Simulation summary

La2Si2O7 glass, reaction La-O + HBr → La-Br + H-O of one molecule with one La-O bond, 2.41 Å reactive La–O bond, one picked for a low TS, attacked La: 7 O neighbours, leaving-group O: 1 Si and 2 La neighbours at 97° and 121° to the bond, product state / r2SCAN+rVV10 (remark: a learned potential made the glass; other bonds change too; the molecule falls apart with no barrier; the attacked bond doesn't fully break) / La(attacked)–O(leaving) distance 2.74 Å / internuclear distance r between the attacked lanthanum and the bromine of the attacking molecule 3.35 Å / distance between the Br of the molecule and the transferred H 2.23 Å / distance of the transferred hydrogen atom from the leaving oxygen atom 0.99 Å
La2Hf2O7 glass, reaction La-O + HCl → La-Cl + H-O of one molecule with one La-O bond, one representative 2.55 Å La–O bond, attacked La bonded to 8 O, leaving O bonded to 1 Hf and 3 La at 101°, 111° and 115° to the bond, product state / r2SCAN+rVV10 (remark: a learned potential made the glass; other bonds change too; the molecule falls apart with no barrier; the attacked bond doesn't fully break) / La(attacked)–O(leaving) distance 2.66 Å / internuclear distance r between the attacked lanthanum and the chlorine of the attacking molecule 3.14 Å / distance between the Cl of the molecule and the transferred H 2.93 Å / distance of the transferred hydrogen atom from the leaving oxygen atom 0.98 Å